compound & symmetry & case & theory & E$_{vac}$ − E$_{VBM}$ [eV] \\
\hline
Bi2O2S & I4/mmm & (101) surface, 10.9 Å film & PBE+D3(BJ) & 4.71 \\